AlN(0001) with 0.75 F per top-layer Al atom, surface Al atom (bonded to 3 N and F; 1.8 Å below the adsorbate-free surface's top heavy atom) beside reacted SiH2Cl2 (split into ClH2Si (on Al and F) and Cl (on Al)), coverage 1.00 × 10¹⁴ cm⁻²
functional: PBEsol ΔSCF on r2SCAN+rVV10 geometries
remark: its lab check passed, but had no case like this; the slab has an unscreened polarization field; the slab's own field lowers the top's lines by roughly 0.55 eV against the substrate's; its calibration, in a metal, may not carry over; other products may be lower
Al 2p3/2 BE (vs. E$_{vac}$ of the adsorbate-free surface, one-point calibration to experiment): 80.69 eV

fluorinated monoclinic ZrO2(001), with 7.5 bridging F per nm², etch step *ZrF2 + *O + HF(g) + H2O(g) → *ZrF2-F + *O-H + H2O(g) (HF splitting its H-F bond over ZrF2 and O, with H2O as the proton's relay), cell area 1.07 nm²
functional: r2SCAN+rVV10
remark: not checked against measurements
pre-reaction coadsorption energy of the two molecules (negative values indicate binding): -1.99 eV
reaction energy ΔE$_r$ (free reactants → free products): -1.53 eV
energy change on forming the adsorbed products from the separated reactants: -2.20 eV
desorption energy E$_{des}$ of the volatile product: 0.68 eV

MoC (P$\bar{6}$m2), vacancy-mediated Cd diffusion, substituting for Mo, as a complex with a vacant Mo site
functional: optB86b-vdW on r2SCAN geometries
remark: not checked against measurements
vacancy–solute binding energy, positive for attraction: 0.92 eV

4H-SiC, Si antisite on the C site complexed with a Si antisite on the C site, 4H polytype, charge +1, spin 1/2, on the hexagonal site of C and the hexagonal site of C, about Cs symmetry, nucleus: C with 4 Si at 1.81 to 1.91 Å, 3.23 Å from the atom with the most spin
functional: DD-PBE0 on HSE06 geometries
carbon-13 contact hyperfine coupling: 0.33 MHz
axial component b of the carbon-13 hyperfine tensor (A∥ = a + 2b): 2.36 MHz
spin-up minus spin-down electron count in the atom's Voronoi cell: 0.019 electrons

m-HfO$_2$, substitutional S impurity at the O site complexed with a substitutional Sc impurity at the Hf site, charge -1, on the O site with 3 Hf at 2.04 to 2.14 Å, atom: Sc with 6 O at 2.04 to 2.58 Å and 1 S at 2.35 Å, part of the defect
functional: r2SCAN ΔSCF
remark: such values missed their lab check, which had only other elements
Sc 2p core-level binding energy shift relative to substitutional Sc on the Hf site in charge state -1: -0.51 eV
initial-state component of the Sc 2p XPS chemical shift, referenced to scandium substituting for hafnium in the -1 charge state: -0.31 eV
final-state screening term in ΔE$_B$(Sc 2p) relative to Sc_Hf(q = -1): -0.20 eV

SiH$_3$Cl(ads) → SiH$_3$(ads) + Cl(ads) on tetragonal WSi$_2$(112) (Si termination, Cl precoverage 8.0 nm⁻²), supercell area of 1.24 nm²
functional: harmonic transition-state theory on r2SCAN+rVV10//rev-vdW-DF2
remark: the same calculation in rev-vdW-DF2 missed its lab check on clean surfaces' barriers; the layer has a lower arrangement that the search missed; the surface itself rearranges; may include a further rebuilding of the surface
log10 γ (reaction probability per gas-phase collision with the surface, no blocking by the layer, 300 °C): -20.6

(001)-oriented polar orthorhombic Hf$_{0.5}$Zr$_{0.5}$O$_2$ (space group Pca2_1) between short-circuited (110)-oriented molybdenum electrodes, t = 8 cation layers, cation-ordered, Mo (bcc) strained to lattice-match the film, abrupt monodomain model, P = 0 for cubic fluorite, upper interface with Sc on every outermost cation site and 1/2 V_O per site, P down (away from the upper interface)
functional: PBEsol with a finer k-mesh on r2SCAN+rVV10 geometries
remark: the same calculation in HSE06 missed its lab check
electron Schottky barrier height with polarization pointing away from the interface: 2.25 eV
electron injection barrier at the electrode to which the polarization points: 1.27 eV
hole Schottky barrier height with polarization pointing away from the interface: 1.76 eV
p-type SBH (polarization into the interface): 2.74 eV

unsupported (111) thin film of fluorite-structured CeO$_2$ (Fm-3m) with 5 cation layers, +2% in-plane biaxial strain, unpassivated
functional: r2SCAN+rVV10
remark: this method missed its lab check
cation interlayer relaxation Δd_1,2 vs. bulk (counted from the surface inward, top and bottom averaged): -0.7 %
cation interlayer relaxation Δd_2,3 vs. bulk (counted from the surface inward, top and bottom averaged): 0.1 %